DFT results

1. BaSrSi [Pnma]: r2SCAN atomic volume 36 Å³ per atom
2. Al1 In1 P1 Sb1 [P3m1], neutral Sb-on-P antisite, relative to the pure elements, supercell of 36 atoms: PBEsol formation energy 0.2 eV
3. Cu1 Hf1 Sc1(110) [I4mm], 4.4 Å thick film: HSE06 computed Eg 0.0 eV
4. C2 S1 Si1 Ti4 [P-6m2], neutral vacancy on the Si sublattice, periodic cell with 32 atoms: PBEsol electronic density of states near the Fermi level (within about 0.4 eV) 0.407 states/eV per atom